DFT results

Within HSE06, a pair made of a substitutional Se impurity and a substitutional N impurity in diamond cubic Si [Fd-3m] (charge 0, spin 1/2, about C3v symmetry, nucleus: Se with 3 Si at 2.42 to 2.43 Å, part of the defect, 2.42 Å from the atom with the most spin) (remark: the cell is far too small for this state; sensitive to the k-mesh; the isotropic part lacks core polarization; in a test radical the isotropic part was over 25% off the all-electron value) is found to have an isotropic ⁷⁷Se hyperfine coupling constant of 724 MHz and a ⁷⁷Se dipolar hyperfine constant T (A∥ = A_iso + 2T) of 9.09 MHz.